First-principles data

When the band of the bend of OH bonded to Si (mixed with the rock of CH3 bonded to Si; Si-O stretch of OH bonded to Si; 2 modes per cell) at the reacting site after the step O-H* + SiMe3(NMe2) → O-SiMe3* + HNMe2 on α-cristobalite SiO2(101) with 4.9 single silanols per nm² (1.6 nm² cell) is calculated with r2SCAN+rVV10 (remark: such values missed their lab check in r2SCAN+rVV10; the product may have lower forms), the harmonic wavenumber of the band's lowest mode is 881 cm-1, the harmonic wavenumber of the band's highest mode is 899 cm-1, the harmonic wavenumber (as seen by a field normal to the surface) is 898 cm-1 and the harmonic wavenumber (as seen by a field parallel to the surface) is 888 cm-1.